First-principles data

Pd2MgCaGe2 (space group P-3m1) by PET-OMAD-S (machine-learned potential) -> enthalpy of formation -0.7 eV/atom
GaAlAg2S2Te2 (space group P1) by DFT-HSE06 -> enthalpy of formation -0.6 eV/atom
GaO (space group F-43m) by WC -> enthalpy of formation -1.1 eV/atom
PdYLiGe (space group F-43m) by SevenNet-0 (machine-learned potential) -> enthalpy of formation -0.7 eV/atom
Al2GaZnMg (space group I4mm) by DFT (LDA) (remark: doubtful: it includes the strain energy of another functional's geometry) -> enthalpy of formation -0.1 eV/atom
KGeF3 (space group P2_1/m) by DFT-r2SCAN -> enthalpy of formation -2.6 eV/atom
Hg2Cd3Te5 (space group R3m) by N12 -> enthalpy of formation -0.3 eV/atom
Mg3BeTe4 (space group I-42m) by DFT-PBEsol -> enthalpy of formation -0.7 eV/atom
PdNi3Nb4Hf4 (space group I4mm) by DFT-HSE06 (remark: doubtful: it includes the strain energy of another functional's geometry) -> enthalpy of formation -0.3 eV/atom
PtHfSi (space group Pnma) by BEEF-vdW -> enthalpy of formation -1.1 eV/atom
AlAsSiSe (space group P3m1) by PBEsol+D3(BJ) -> enthalpy of formation -0.3 eV/atom
CuIr2Hf (space group I4/mmm) by DFT-r2SCAN -> enthalpy of formation -0.5 eV/atom
Au2GeSe2Te (space group Imm2) by r2SCAN+SOC -> enthalpy of formation 0.0 eV/atom
SrGa2 (space group P6/mmm) by RPA@r2SCAN -> enthalpy of formation -0.6 eV/atom
Hf2ZrS2TeSe3 (space group Cm) by r2SCAN+D3(BJ) -> enthalpy of formation -1.6 eV/atom
RbO2F2 (space group C2/m) by AM05 (remark: doubtful: it relaxed to a cell whose proportions differ from the given one's by over 8%) -> enthalpy of formation -1.2 eV/atom
SnGe3S4 (space group P3m1) by DFT-HSE06 (remark: doubtful: it includes the strain energy of another functional's geometry) -> enthalpy of formation -0.2 eV/atom
CaGeAs2 (space group I-42d) by OFR2 -> enthalpy of formation -0.5 eV/atom
Cs3F2I (space group P-3m1) by DFT-r2SCAN -> enthalpy of formation -2.5 eV/atom
Al2Hf4CB (space group P-3m1) by DFT-r2SCAN -> enthalpy of formation -0.6 eV/atom
Mn3FeAu2C2 (space group Pm) by PET-OMat-S (machine-learned potential) -> enthalpy of formation 0.0 eV/atom
Al4PtNi (space group Cmmm) by DFT-r2SCAN -> enthalpy of formation -0.5 eV/atom
FeMn2Ru6Nb3 (space group Immm) by DFT-PBEsol -> enthalpy of formation -0.1 eV/atom
NiFe3PdCr (space group R3m) by DFT-r2SCAN -> enthalpy of formation 0.2 eV/atom